Calculated properties

Pb on Ga's site in beta-Ga2O3 (space group C2/m) (in its lowest form at each charge) was studied in DD-r2SCAN (remark: not checked against measurements), where its algebraically smallest eigenvalue of P_ij, the elastic dipole tensor, in the +1 charge state with E_F at the valence-band edge (positive if the crystal expands) equals 11.2 eV, its intermediate principal value of the force dipole tensor (elastic dipole, positive for dilation of the crystal) in the +1 charge state, E_F at the valence band top equals 13.1 eV and its largest eigenvalue of the defect force-dipole tensor at charge +1, with the Fermi level at the valence band edge (positive when the defect expands the lattice) equals 14.5 eV.
layered hexagonal phase of GaN with a gadolinium cation fraction of 8.33%, constrained to stay flat (Ga44Gd4N48 SQS supercell, one configuration, coherent with wurtzite (0001) at +3% biaxial strain) was studied in r2SCAN+rVV10, where its mean atomic charge of Ga from Bader analysis equals 1.69 e, its mean atomic charge of Gd from Bader analysis equals 1.90 e and its mean atomic charge of N from Bader analysis equals -1.70 e.
gaseous Rh(iPr-amd)(CO)2⁻ (doublet, anion of: dicarbonyl(N,N'-diisopropylacetamidinato)rhodium) was studied in ωB97X-D3(BJ), where its length of the shortest bond between central Rh and ligand N equals 2.237 Å, its largest Rh–N separation between centre and ligand equals 2.257 Å, its Rh–C distance (center to ligand) equals 1.844 Å, its C–Rh–C angle equals 94 degrees, its minimum C-Rh-N angle equals 107 degrees and its θ_max(C–Rh–N) equals 154 degrees.
Within CCSD(T)//ωB97X-D3(BJ), the gas-phase EI fragmentation pathway Mo(CO)(N2) + e⁻ → [Mo(N2)]⁺ + CO + 2e⁻ (remark: not checked against measurements; a ground state's spin is unsure) is found to have a minimum energy thermochemically required for the reaction at 0 K of 7.45 eV.
a 3-atom Mo cluster on Ir(111) (lowest form found, unreacted with the surface) was studied in RPBE (remark: the same calculation in r2SCAN+rVV10 missed its lab check), where its E_b/n relative to isolated adatoms (positive = attractive) equals 0.29 eV, its dissociation energy for loss of one atom as an isolated adatom equals 1.00 eV, its E/atom above the bulk metal equals 0.77 eV and its binding energy per atom relative to free atoms (positive = bound) equals 4.88 eV.
Within PBEsol on rescaled r2SCAN geometries, a free-standing 0.49 nm diameter [110] nanowire of cubic IrAl (space group Pm-3m) (6-atom Al3Ir3 repeat unit) (remark: not checked against measurements) is found to have an E − E_bulk per atom at 0 K of 2.025 eV/atom and an effective surface energy γ_eff at 0 K (excess energy per nominal area) of 2.98 J/m².
The reaction SiCl2(g) → SiCl2* (addition to dangling bonds; one Si atom bonds to the bare site) at a bare Si atom on otherwise hydrogen-covered 4H-SiC(11-20) (H on an adjacent C, 1.07 nm² surface cell) was studied in r2SCAN+rVV10 (remark: not checked against measurements), where its product energy referenced to the separated reactants equals -1.88 eV.
Within RPBE + harmonic transition-state theory on rescaled r2SCAN geometries and vibrations, F_i diffusion in tetragonal TiAlN2 (space group I41/amd) (kick-out configuration with F in place of N at the energy minimum, transport along the fastest axis [001]) (remark: not checked against measurements; most of the impurity would be trapped at vacancies, so a measured diffusivity would be lower; reaching this path from the most stable site may cost more) is found to have a common logarithm of the diffusion constant in m² s⁻¹ at 100 °C of -21.5, a common logarithm of the diffusion constant in m² s⁻¹ at 400 °C of -15.2, a common logarithm of the diffusion constant in m² s⁻¹ at 800 °C of -12.1, an Arrhenius activation energy E_a of diffusion at 400 °C of 1.05 eV and a log10 of the diffusion pre-exponential factor D_0 (m²/s) at 400 °C of -7.4.
Al substituting for Sc at the Σ3 (112)[1-10] symmetric tilt grain boundary in L12 Al3Sc (with 0.61 solute atoms per square nanometre) was studied in r²SCAN (remark: not checked against measurements), where its minimum E_seg with respect to an equivalent bulk Al3Sc site (negative if bound) equals -1.72 eV.
Within r2SCAN+rVV10, a ferroelectric Pca2_1 Hf0.5Zr0.5O2(001) film sandwiched between Mo(110) electrodes under short-circuit conditions (8 cation planes thick, ordered alloy, bcc Mo strained to fit the film, abrupt single-domain model, polarization counted from cubic fluorite, with 1/2 O added and 1/2 H added for each outermost cation at its top interface, polarized away from the top interface, at the interface that the polarization points toward) (remark: not checked against measurements; the film reconstructed here) is found to have an areal number density of film O to electrode Mo contacts of 11.4 per nm², a closest O(film)···Mo(electrode) contact of 2.11 Å, an average O(film)–Mo(electrode) contact distance of 2.17 Å, an areal number density of film Hf to electrode Mo contacts of 13.9 per nm², a closest Hf(film)···Mo(electrode) contact of 2.78 Å and an average Hf(film)–Mo(electrode) contact distance of 3.28 Å.
interstitially incorporated Co in amorphous TiO2 (charge state +3, averaged over the lowest-energy site in each cell) was studied in r²SCAN (remark: this method missed its lab check; a learned potential made the glass), where its first-neighbour distance of the Co atom equals 1.86 Å.
the gas-phase dissociative electron attachment e⁻ + BCl(OtBu) → B(OtBu) + Cl⁻ was studied in r2SCAN-D4//ωB97X-D3(BJ) (remark: not checked against measurements), where its minimum energy thermochemically required for the reaction at 0 K equals -0.07 eV.
an isolated pair of neutral Sr and Hf atoms (lowest electronic state found, relative to the separate atoms) was studied in scalar-relativistic PBE0 (remark: not checked against measurements; lacks spin-orbit coupling, which matters here), where its interaction energy ΔE_int at 1.8 Å equals 9.159 eV, its interaction energy ΔE_int at 2 Å equals 4.312 eV, its interaction energy ΔE_int at 2.2 Å equals 2.055 eV, its interaction energy ΔE_int at 2.4 Å equals 0.989 eV, its interaction energy ΔE_int at 2.6 Å equals 0.273 eV and its interaction energy ΔE_int at 2.8 Å equals -0.135 eV.
Within r2SCAN on r2SCAN+rVV10 geometries, an N atom (in C2H6N; bonded to 2 C, and to Si of the surface) of the adsorbed product of the step HfCp(NMe2)3 → Hf(C5H5)(NMe2)2* + NMe2* on clean Si(100)-p(2×2) surface with asymmetric dimers (surface coverage 0.85 nm⁻²) (remark: the product may have lower forms) is found to have an initial-state Bader charge of N (no core hole) of -1.52 e, an atoms-in-molecules (AIM) charge on N with the core vacancy present and its charge counted of -1.34 e and a number of electrons gained by the adsorbate on core-hole formation from Bader analysis, which overestimates the charge transfer of 0.19.
Within PBEsol (partly with r2SCAN force constants) + T-matrix and Boltzmann transport, Al on Ga's site in zinc-blende GaAs (space group F-43m) (neutral, 1e20 defects/cm³) (remark: the same calculation in r2SCAN missed its lab check) is found to have a lattice thermal conductivity (LTC) at T = 200 K of 50.0 W m⁻¹ K⁻¹, a lattice thermal conductivity (LTC) at T = 400 K of 23.4 W m⁻¹ K⁻¹ and a lattice thermal conductivity (LTC) at T = 600 K of 14.8 W m⁻¹ K⁻¹.
Within r²SCAN, an added Ru atom in a-SiOCN (11% H) (ensemble mean over amorphous models, lowest-energy site in each) (remark: not checked against measurements; the glass is a bond-switching model; inside a band) is found to have a (3+/2+) triple donor level above the valence band of -0.78 eV.